First-principles data

r2SCANh predicts that Hg3S2Se2Te2Zn3 (Cm) has an alloy formation enthalpy from the Cm parent compounds Hg3Zn3Se4Te2 and Hg3Zn3S4Te2 of -6.697 meV atom⁻¹.